Simulation summary

When the reaction GeH2(g) + Cl* → GeH2Cl* (insertion in a surface bond) at a surface Si atom that is rebonded to a step on chlorine-passivated silicon (001) 2×1 surface having SB steps with rebonded edge atoms (cell cross-section 4.73 nm² parallel to the surface) is calculated with r2SCAN+rVV10, the interatomic distance of the newly created Ge-Si bond in the reaction product is 2.38 Å and the interatomic distance of the newly created Ge-Cl bond in the reaction product is 2.15 Å.

When the RhO(OH)⁺ + OH⁻ channel in the electron-impact ion-pair dissociation of gas-phase RhO(OH)2 is calculated with PBE0-D3(BJ)//ωB97X-D3(BJ) (remark: not checked against measurements), the thermochemical onset at 0 K is 10.78 eV.

We ran PBEsol ΔSCF on r2SCAN+rVV10 geometries on an O atom (in OH; bonded to H, and to 3 Mo of the surface; one of 2 alike) of reacted H2O2 (split into 2 × OH (on Mo)) on Mo(110)-(2×1)-O (θ = 1/2, 3-fold hollow sites) (adsorption density 0.89 nm⁻²) (remark: other products may be lower) and found that its BE(O 1s) relative to the Fermi edge with single-line experimental calibration is 532.25 eV.

We ran ωB97M-V//ωB97X-D3(BJ) on gaseous WOCl4(OMe2) (name: tetrachloro(dimethyl ether)oxotungsten) and found that its W 5d AO contribution to the excess-electron MO (optimized anion) is 68 %, its Cl 3p AO contribution to the excess-electron MO (optimized anion) is 29 % and its √⟨r²⟩ of the excess-electron orbital at the anion's equilibrium structure is 1.7 Å.

When polar orthorhombic (Pca21) HfO2 with Al on 12.5% of the cation sites, Si on 6.25% of the cation sites and compensating vacancies on 3.12% of the O sites (stress-free, one quasi-random Hf26Al4Si2O62 cell, single domain, axis 1 the long one and 3 along the polarization as counted from fluorite) is calculated with r2SCAN+rVV10 (remark: not checked against measurements), the elastic constant C44 is 71 GPa, the elastic constant C55 is 48 GPa and the elastic constant C66 is 90 GPa.

When polar orthorhombic (Pca21) ZrO2 with Y on 6.25% of the cation sites and compensating vacancies on 1.56% of the O sites ((001) film at +1% biaxial strain, one quasi-random Zr30Y2O63 cell, uniform polarization reversal with oxygen crossing the cation planes, through Pbcm) is calculated with DFT (LDA) (remark: the same calculation in r2SCAN+rVV10 missed its lab check; real films switch at far lower fields), the Ec,int from the path's maximum slope, forward direction is 15.7 MV/cm and the backward intrinsic coercive field (maximum-slope estimate from the switching path) is 14.8 MV/cm.

We ran DFT-HSE06 on substitutional N on the O site in amorphous Ga-Zn-O (Ga:Zn = 1:5) (O site originally coordinated by Ga (1.80 Å) and two Zn (1.89 and 1.98 Å)) (remark: a learned potential made the glass; not checked against measurements, and a related check on crystals missed; one site in one model) and found that its (+1/-1) thermodynamic transition level above the valence band edge is 1.66 eV.

When a freestanding (001)-oriented Hf0.5Zr0.5O2 thin film 6 cation layers thick, cut from the ferroelectric orthorhombic Pca2_1 phase (polar axis along [001], Hf and Zr ordered in alternate layers, 1×2 supercell, OH⁻ and H⁺ adsorbed on the positive and negative faces respectively, 3 of each per 53 Å²) is calculated with HSE06 on r2SCAN+rVV10 geometries (remark: not checked against measurements; sensitive to the arrangement of H; the k-mesh can miss a band edge), the Eea relative to the bulk conduction-band edge (positively polarised face) is 2.41 eV and the bulk-referenced electron affinity (negative polarization face) is 1.69 eV.